Simulation summary

Q: What does DFT-r2SCAN give for Cs2SeCl4Br2 (No. 139)?
A: The static dielectric constant κ is 6.9.

Q: What does r2SCAN+D3(BJ)-ATM give for ordered NaIn0.5Ga0.5Se2 (No. 82)?
A: The static dielectric constant κ is 8.3.

Q: What does r2SCAN+D3(BJ)-ATM give for CsCdClBr2 (No. 11)?
A: The static dielectric constant κ is 7.4.

Q: What does r2SCAN+D3(BJ)-ATM give for BaSrCl4 (R-3m)?
A: The static dielectric constant κ is 7.2.

Q: What does DFT-r2SCAN give for Rb2PdS2 (No. 71) (+1% uniaxial strain along [100])?
A: The static dielectric constant κ is 8.5.

Q: What does DFT-PBEsol give for Cs2AgTaSe4 (Fddd)?
A: The static dielectric constant κ is 7.5.

Q: What does r2SCAN+D3(BJ)-ATM give for rutile TiO2 (P42/mnm)?
A: The static dielectric constant κ is 340.9.
Measurements on it find a static permittivity of 100 (rutile, static).

Q: What does DFT-PBEsol give for NaLi2BiBr6 (No. 146)?
A: The static dielectric constant κ is 11.2.

Q: What does DFT-PBEsol give for wolframite-type indium vanadate?
A: The static dielectric constant κ is 32.6.

Task: estimate the DFT-r2SCAN result for NaGaO2 (sodium gallate) (No. 166).
Answer: static dielectric constant κ 10.1

Task: estimate the r2SCAN+D3(BJ) result for TiSiC2 (No. 160).
Answer: static dielectric constant κ 18.5

Q: What does DFT-PBEsol give for K2TlTaSe4 (No. 121) (-1.2% biaxial strain in the (001) plane)?
A: The static dielectric constant κ is 12.8.

Q: What does DFT-r2SCAN give for Ac2SeSBr2 (No. 115)?
A: The static dielectric constant κ is 12.7.

Task: estimate the DFT-PBEsol result for CaGa2SiN4 (No. 121).
Answer: static dielectric constant κ 11.9

Task: estimate the DFT-PBEsol result for ordered Zn0.5Cd0.5Ga2O4 (No. 12) (remark: doubtful).
Answer: static dielectric constant κ 13.3

Task: estimate the DFT-PBEsol result for Cs2SeI4 (I4/mmm) (+2.4% biaxial strain in the (001) plane, other dimensions held).
Answer: static dielectric constant κ 7.2